Simulation summary

1. hexagonal lanthanum phosphide (LaP) (space group P6$_3$/mmc, #194): HSEsol calculated E$_g$^dir 0.43 eV, calculated density 5.18 g cm⁻³, energy above the lowest-energy combination of other phases 42 meV/atom; vs expt.: LaP (Fm-3m): density = 5.22 g/cm³
2. tetragonal TlPN$_2$ (space group I$\bar{4}$2d, #122): r2SCAN calculated E$_g$^dir 1.92 eV, calculated band-gap energy (incl. SOC) 1.19 eV
3. monoclinic ordered Hf$_{0.5}$Ti$_{0.5}$O$_2$ (space group P2/c, #13): HSE06 calculated E$_g$^dir 4.98 eV, calculated band-gap energy (incl. SOC) 4.93 eV; vs expt.: Hf0.5Ti0.5O2 (orthorhombic, Pbcn): optical gap = 3.42 eV (film, annealed, indirect allowed transition, XPS Hf:Ti 0.38:0.62, optical absorption)
4. Ti2IrCuGe2 (space group I-42d): HSE06 calculated E$_g$^dir 0.87 eV, calculated density 8.37 g cm⁻³, energy above the lowest-energy combination of other phases 44 meV/atom
5. tetragonal scandium nickel tin telluride (Sc$_2$Ni$_2$SnTe) (space group P$\bar{4}$m2, #115): HSE06 calculated E$_g$^dir 0.25 eV, calculated density 6.70 g cm⁻³, energy above the lowest-energy combination of other phases 13 meV/atom
6. cubic Gd$_3$O$_3$N (space group I4$_1$32, #214): HSE06 calculated E$_g$^dir 3.05 eV
7. orthorhombic ZnAlGeN$_3$ (space group C222$_1$, #20): HSE06 calculated E$_g$^dir 3.66 eV, calculated band-gap energy (incl. SOC) 3.66 eV
8. orthorhombic RuIr$_2$ZnGa$_2$SnGe (space group Pnn2, #34): HSE06 calculated E$_g$^dir 0.29 eV
9. orthorhombic lead lutetium oxide (Pb$_4$Lu$_2$O$_7$) (space group Iba2, #45): HSE06 calculated E$_g$^dir 3.39 eV, calculated band-gap energy (incl. SOC) 3.29 eV
10. CuNi2O3 (space group C2/m): r2SCAN+U+rVV10 calculated E$_g$^dir 1.88 eV
11. tetragonal zinc gallium tin nitride (ZnGa$_2$SnN$_4$) (space group I$\bar{4}$2m, #121): HSE06 calculated E$_g$^dir 1.90 eV, calculated band-gap energy (incl. SOC) 1.90 eV
12. hexagonal Tl$_3$BSe$_3$ (space group P6$_3$/m, #176): HSE06 calculated E$_g$^dir 2.49 eV, calculated density 4.35 g cm⁻³, energy above the lowest-energy combination of other phases 16 meV/atom
13. Hg2SnS4 (space group I-42m): HSE06 calculated E$_g$^dir 1.70 eV
14. Mg3(SO4)2(OH)2 (space group P43212): HSE06 calculated E$_g$^dir 7.84 eV
15. tetragonal copper mercury gallium telluride (CuHg$_2$GaTe$_4$) (space group I$\bar{4}$2m, #121): HSE06 calculated E$_g$^dir 0.59 eV
16. monoclinic copper tantalum oxide (Cu$_2$Ta$_4$O$_{11}$) (space group C2/c, #15): r2SCAN+U calculated E$_g$^dir 2.34 eV
17. Th4Fe3H22 (space group P-43m): r2SCAN calculated E$_g$^dir 1.67 eV
18. trigonal lutetium yttrium copper oxide (LuYCu$_2$O$_4$) (space group P$\bar{3}$m1, #164): HSE06 calculated E$_g$^dir 4.09 eV, calculated band-gap energy (incl. SOC) 3.97 eV
19. CsIn5(TeO3)4I4Br4 (space group P1): r2SCAN calculated E$_g$^dir 2.92 eV
20. rhombohedral Ga$_2$SeS$_2$ (space group R3m, #160): HSE06+D3 calculated E$_g$^dir 1.99 eV, calculated density 4.58 g cm⁻³, energy above the lowest-energy combination of other phases 58 meV/atom
21. rhombohedral BeAlPTe (space group R3m, #160): HSE06 calculated E$_g$^dir 3.11 eV, calculated band-gap energy (incl. SOC) 2.02 eV, calculated density 3.78 g cm⁻³, energy above the lowest-energy combination of other phases 20 meV/atom
22. orthorhombic BeSiP$_2$ (space group Pmc2$_1$, #26): HSE06 calculated E$_g$^dir 1.89 eV
23. CeV4O12 (space group Pbcn): HSE06 calculated E$_g$^dir 3.10 eV
24. cubic Sr-La-Bi compound Sr$_3$LaBi$_3$ (space group P2$_1$3, #198): HSE06 calculated E$_g$^dir 1.11 eV
25. AlTa3S6 (space group P6322): HSE06 calculated E$_g$^dir 1.31 eV, calculated density 7.35 g cm⁻³, energy above the lowest-energy combination of other phases -26 meV/atom
26. tetragonal K-Na-Tl-Bi compound KNaTlBi (space group P4/nmm, #129): r2SCAN calculated E$_g$^dir 0.95 eV
27. alpha-CuInSe$_2$: HSE06 calculated E$_g$^dir 0.75 eV; vs expt.: band gap = 1.01 eV
28. tetragonal copper chromium titanium sulfide (CuCrTiS$_4$) (space group P4$_1$22, #91): HSE06 calculated E$_g$^dir 0.62 eV
29. tetragonal BeP$_2$N$_4$ (space group I$\bar{4}$2d, #122): HSE06 calculated E$_g$^dir 5.26 eV
30. MgCdS2 (space group R3m): r2SCANh calculated E$_g$^dir 3.02 eV, calculated density 3.48 g cm⁻³, energy above the lowest-energy combination of other phases 21 meV/atom
31. tetragonal calcium copper oxide (CaCu$_2$O$_4$) (space group I4$_1$/a, #88): r2SCAN+U calculated E$_g$^dir 1.07 eV
32. monoclinic sodium magnesium tungsten oxide (Na$_4$MgWO$_6$) (space group C2, #5): HSE06 calculated E$_g$^dir 5.07 eV